First-principles data

[r2SCAN meta-GGA] Co3Zn5Pt in Imm2: density of states within about 0.4 eV of the Fermi level = 0.610 states/eV per atom, spin polarisation near the Fermi level = -45.39 %, largest spin moment on one atom = 1.503 μB
[DFT (PBEsol)] AlB2-type CrB2 in P6/mmm, Sn substituting for Cr, 1 in 8: density of states within about 0.4 eV of the Fermi level = 0.592 states/eV per atom, spin polarisation near the Fermi level = 35.87 %, net spin moment of the cell = 9.758 μB, largest spin moment on one atom = 1.475 μB
[vdW-DF-cx] TiZr4Hf2N7 in Cm, neutral Va_Zr defect (site 4 of 4), calculated in a cell of 42 atoms: density of states within about 0.4 eV of the Fermi level = 0.314 states/eV per atom
[HSEsol+SOC] Ag8SbAsP in C2: density of states within about 0.4 eV of the Fermi level = 0.183 states/eV per atom
[SG4] TaNb2WMo4 in P2/m: density of states within about 0.4 eV of the Fermi level = 0.564 states/eV per atom
[r2SCAN-L] MnMoV2 in Fm-3m, Ti_V defect, with 25% titanium: density of states within about 0.4 eV of the Fermi level = 0.860 states/eV per atom
[HSE06 hybrid DFT] Al4TaSc in F-43m: density of states within about 0.4 eV of the Fermi level = 0.184 states/eV per atom
[r2SCAN meta-GGA] Zr5C4N in Immm, neutral N-on-C antisite (site 1 of 2), 30-atom cell: density of states within about 0.4 eV of the Fermi level = 0.166 states/eV per atom
[DFT-LDA] α-Co2Si: density of states within about 0.4 eV of the Fermi level = 1.011 states/eV per atom, spin polarisation near the Fermi level = -8.29 %, largest spin moment on one atom = 0.367 μB
[HSE06 hybrid DFT] Pb2Sn3HgTe6 in P-1, neutral Sn-on-Te antisite (next to 2 Hg, 1 Pb and 3 Sn), 36-atom cell: density of states within about 0.4 eV of the Fermi level = 0.222 states/eV per atom
[DFT (PBEsol)] Pd4LaSr3 in P4/mmm, neutral Sr_i defect, calculated in a cell of 32 atoms: density of states within about 0.4 eV of the Fermi level = 0.427 states/eV per atom
[rMS-RPBEl] ScNbPd6 in P4/mmm, neutral Nb-on-Sc antisite, 32-atom cell: density of states within about 0.4 eV of the Fermi level = 0.721 states/eV per atom
[HSEsol] In4RhIr3 in I4/mmm, neutral In_Ir defect (14-fold site), calculated in a cell of 32 atoms: density of states within about 0.4 eV of the Fermi level = 0.406 states/eV per atom
[HSE06 hybrid DFT] NbZnF6 in P312, neutral F_i defect, calculated in a cell of 24 atoms (remark: doubtful: the run may have ended in a false, metastable or unconverged electronic or spin state): density of states within about 0.4 eV of the Fermi level = 0.291 states/eV per atom
[HSE06 hybrid DFT] TiHfN in P3m1, neutral Ti_Hf defect, calculated in a cell of 27 atoms: density of states within about 0.4 eV of the Fermi level = 0.549 states/eV per atom
[DFT-LDA] alpha-FeSi2, Cr_Fe defect, substituted fraction x = 1/8: density of states within about 0.4 eV of the Fermi level = 0.363 states/eV per atom